Simulation summary

Calculations on the reaction BCl* → B* + Cl* on W(110) with rev-vdW-DF2 yield a boron-chlorine distance in the activated complex (bond being broken) of 2.44 Å, a magnitude of the imaginary vibrational wavenumber at the saddle point, slab kept rigid of 170 cm-1, a q_Bader(ads) at the TS of -1.06 e and a ZPE correction to E_a,fwd of -0.01 eV.

With rev-vdW-DF2, we obtain for BCl2* dissociation to BCl* + Cl* at the (111) surface of copper a boron-chlorine distance in the activated complex (bond being broken) of 2.29 Å, a magnitude of the imaginary vibrational wavenumber at the saddle point, slab kept rigid of 192 cm-1, a q_Bader(ads) at the TS of -0.42 e and a ZPE correction to E_a,fwd of -0.02 eV.